DFT results

* hexagonal La$_2$O$_3$, substitutional C impurity at the La site (C$_{\mathrm{La}}$), overall spin moment 0 μB when the defect charge is +1, 1 μB when it is 0: HISS (remark: one charge is never the lowest (negative U); from an extrapolated curve; such values missed their lab check) E(q = 0, R$_{eq}$ of q = +1) − E(q = 0, R$_{eq}$ of q = 0) 1.16 eV, dimensionless Huang–Rhys coupling constant S for the defect relaxing in charge state 0 from its charge +1 geometry 39